First-principles data

1. Au2AgGa (I-4, #82): GGA-PBEsol density 13.93 g/cm3, N(E_F) 0.33 per eV per atom
2. GeF4 (I-43m, #217): r²SCAN density 3.15 g/cm3, ΔE vs. competing phases -601 meV/atom, cohesive energy 4.01 eV/atom; vs lab value: density = 3.148 g/cm³ (solid)
3. HfV (R-3m, #166): r²SCAN density 10.62 g/cm3, cohesive energy 5.49 eV/atom, N(E_F) 1.193 per eV per atom
4. Cs2TlGeTe4 (C2), (001) surface: r²SCAN E_surf 0.15 J/m^2
5. Si3As2S3 (P21/c, #14): r2SCAN+rVV10 net magnetic moment μ 0.00 μB per atom
6. Mg3Be4CO2N2 (R-3m, #166): HSE computed E_g (direct) 3.63 eV
7. AlTiS3 (C2/m, #12): r2SCAN+rVV10 largest atomic magnetic moment 0.59 Bohr magnetons, magnetization 0.00 T, absolute value of the spin polarization at E_F 0.00 %
8. Cd3BeCr8S16 (P63mc, #186): r²SCAN net magnetic moment μ 0.86 μB per atom
9. Cu2MoO6 (C2/m): r²SCAN computed E_g (direct) 0.48 eV
10. Cu3Fe3Sc5CrO15 (P31m): r2SCAN+U volume per atom 11.8 Å³ per atom
11. MoCo (P21/m), (102) surface: GGA-PBEsol E_surf 2.83 J/m^2
12. NiAu4S3 (P-1, #2): r2SCAN+rVV10 E_f -0.13 eV/atom
13. Mg2IrO4 (C2221): r²SCAN E_f -2.03 eV/atom
14. ScCr2Zn (P4/mmm, #123): r²SCAN largest atomic magnetic moment 2.95 Bohr magnetons, magnetization 0.00 T, absolute value of the spin polarization at E_F 0.00 %
15. Sr2MgIn2N4 (P21/c, #14): r²SCAN net magnetic moment μ 0.00 μB per atom
16. ZrCoGe (P-62m, #189): r²SCAN largest atomic magnetic moment 1.40 Bohr magnetons, magnetization 0.00 T, absolute value of the spin polarization at E_F 0.00 %, energy of the lowest non-ferromagnetic order relative to the ferromagnetic state -41 meV per magnetic atom